As substituting for Al in Ti3AlC2 (P63/mmc) (1 in 8) was studied in r²SCAN+rVV10, where its density of states within about 0.4 eV of the Fermi energy equals 0.293 states/eV per atom.

Within r²SCAN+D3(BJ)+SOC, a phosphorus-for-sulfur substitution (site 6 of 6) in NbSnS3Se (P3m1) (1 in 18) is found to have a density of states within about 0.4 eV of the Fermi energy of 0.328 states/eV per atom.

A silicon-for-antimony substitution in RhZnSb (F-43m) (1 in 8) was studied in rMS-RPBEl, where its density of states within about 0.4 eV of the Fermi energy equals 0.527 states/eV per atom.

Within r²SCAN, CoNiAl12 (P-1) is found to have a density of states within about 0.4 eV of the Fermi energy of 0.375 states/eV per atom and an energy of mixing ΔE_mix (reference states: NiAl6 and CoAl6, both in space group C2/m) of -0.568 meV/atom.

ordered Hf0.5Zr0.25Ti0.25Si2 (C222) was studied in r²SCAN, where its density of states within about 0.4 eV of the Fermi energy equals 0.308 states/eV per atom.

A neutral copper vacancy defect (4-fold site) in Sr2PdCu3Sn4 (P-4m2) (30-atom cell) was studied in OFR2, where its density of states within about 0.4 eV of the Fermi energy equals 0.463 states/eV per atom.

Within r²SCAN, IrCuZn6 (Pmm2) is found to have a density of states within about 0.4 eV of the Fermi energy of 0.280 states/eV per atom.

Zn substituting for In in U2Co2In (P4/mbm) (16.7% Zn) was studied in r²SCAN+rVV10, where its density of states within about 0.4 eV of the Fermi energy equals 1.734 states/eV per atom.

Within LDA, a ruthenium-for-vanadium substitution in VRh (P4/mmm) (1 in 16) is found to have a density of states within about 0.4 eV of the Fermi energy of 1.065 states/eV per atom, a total spin moment per cell of 0.002 Bohr magnetons and a largest single-site spin moment (m_max) of 0.000 Bohr magnetons.

An aluminum-for-iridium substitution in L10 NbIr (1 in 16) was studied in r²SCAN, where its density of states within about 0.4 eV of the Fermi energy equals 0.734 states/eV per atom.

Within AM05, NiSb2 (Pa-3) is found to have a density of states within about 0.4 eV of the Fermi energy of 0.386 states/eV per atom.

Within vdW-DF-cx, an antimony-for-tin substitution in romarchite (SnO) (12.5% Sb) is found to have a density of states within about 0.4 eV of the Fermi energy of 0.138 states/eV per atom.

Within vdW-DF2, a phosphorus-for-carbon substitution in MgFe3C (R-3m) (1 in 7) is found to have a density of states within about 0.4 eV of the Fermi energy of 0.881 states/eV per atom, a spin polarisation of the electronic states near the Fermi level of -39.63 %, a total spin moment per cell of 26.81 Bohr magnetons and a largest single-site spin moment (m_max) of 1.418 Bohr magnetons.

Neutral antisite silicon on the cobalt sublattice in ThCr2Si2-type SrCo2Si2 (25-atom cell) was studied in optB86b-vdW, where its density of states within about 0.4 eV of the Fermi energy equals 0.585 states/eV per atom.

Within HSEsol, Sn3Cu2Ag (R-3c) is found to have a density of states within about 0.4 eV of the Fermi energy of 0.287 states/eV per atom and an energy of mixing ΔE_mix (reference states: SnCu and SnAg, both in space group P63/mmc) of 22.30 meV/atom.

A neutral Sc vacancy (8-fold site) in Sc4IrPt2Zn (R-3m) (32-atom cell) was studied in EV93, where its density of states within about 0.4 eV of the Fermi energy equals 0.514 states/eV per atom.